Calculated properties

At the PBE+D3(BJ) level, a neutral Se vacancy defect (Vac$_{Se}$) in NbTaS$_2$Se$_2$ (space group P$\bar{6}$m2) (pure-element reservoirs, 24-atom supercell) shows a formation enthalpy of 2.5 eV.
At the DFT-PBEsol level, neutral In on the Al site (In$_{Al}$) in AlInSb$_2$ (space group P$\bar{4}$m2) (in-plane strain: +1% biaxial, plane: (001), cell size: 32 atoms, μ$_i$ = μ$_i$(pure element)) shows a formation enthalpy of 0.0 eV.
At the DFT-PBEsol level, a neutral Cl vacancy defect (Vac$_{Cl}$) in CsICl$_2$ (space group R$\bar{3}$m) (pure-element reservoirs, 32-atom supercell) (remark: doubtful: it includes the strain energy of another functional's geometry) shows a formation enthalpy of 2.0 eV.
At the TPSS level, the neutral Cu interstitial (Cu$_{i}$) in GeSi$_4$ (space group Cm) (Si-rich limit, 30-atom supercell) (remark: doubtful: it includes the strain energy of another functional's geometry) shows a formation enthalpy of 1.6 eV.
According to DFT-PBEsol, a neutral Al vacancy in InAlO3 (space group P63/mmc) (30-atom cell, from the pure elements) has a formation enthalpy of 12.0 eV.
At the PET-OMat-S (machine-learned potential) level, neutral N on the Sc site (N$_{Sc}$) (site 2 of 2) in Sc$_3$Y$_2$N$_5$ (space group C2/m) (pure-element reservoirs, 30-atom supercell) shows a formation enthalpy of 8.3 eV.
According to PET-OMat-S (machine-learned potential), a neutral As vacancy (next to 1 Ga and 3 In) in In2GaAs2Sb (space group P3m1) (24-atom cell, from the pure elements) has a formation enthalpy of 2.2 eV.
According to DFT-PBE, neutral P on the In site (P$_{In}$) (site 4 of 4) in AlIn$_4$P$_4$As (space group Cm) (pure-element reservoirs, 30-atom supercell) (remark: doubtful: it includes the strain energy of another functional's geometry) has a formation enthalpy of 1.7 eV.
According to PBE+D3(BJ), a neutral Rb vacancy defect (Vac$_{Rb}$) in Ga$_2$RbCsS$_4$ (space group C2) (pure-element reservoirs, 32-atom supercell) (remark: doubtful: it includes the strain energy of another functional's geometry) has a formation enthalpy of 3.9 eV.
According to DFT-r2SCAN, a neutral Al vacancy defect (Vac$_{Al}$) (next to 8 Al and 4 Ga) in AlGa (space group Pm) (Ga-rich limit, 32-atom supercell) has a formation enthalpy of 0.4 eV.
At the DFT-r2SCAN level, neutral Pb on the Sn site (Pb$_{Sn}$) in SnPbSe$_2$Te (space group R3m) (pure-element reservoirs, 35-atom supercell) (remark: doubtful: it includes the strain energy of another functional's geometry) shows a formation enthalpy of 0.1 eV.
According to MACE-MPA-0 (machine-learned potential), a neutral C vacancy defect (Vac$_{C}$) in Al$_2$Zr$_4$CO (space group P$\bar{3}$m1) (pure-element reservoirs, 32-atom supercell) has a formation enthalpy of 2.8 eV.
At the PET-OMat-S (machine-learned potential) level, a neutral N vacancy defect (Vac$_{N}$) (next to 1 Si) in ZnSiN$_2$ (space group P3m1) (pure-element reservoirs, 36-atom supercell) shows a formation enthalpy of 1.3 eV.
At the DFT-PBE level, a neutral As-on-Al antisite (site 1 of 8) in Al8P3As5 (space group Cm) (32-atom cell, from the pure elements) shows a formation enthalpy of 2.3 eV.
At the PET-OMat-S (machine-learned potential) level, a neutral Zr vacancy defect (Vac$_{Zr}$) in ZrCl$_3$ (space group P6$_3$/mcm) (Zr-rich limit, 24-atom supercell) (remark: doubtful: it includes the strain energy of another functional's geometry) shows a formation enthalpy of 0.9 eV.
At the MACE-MPA-0 (machine-learned potential) level, a neutral O interstitial (O$_{i}$) in cubic perovskite SrSiO$_3$ (pure-element reservoirs, 40-atom supercell) shows a formation enthalpy of 3.2 eV.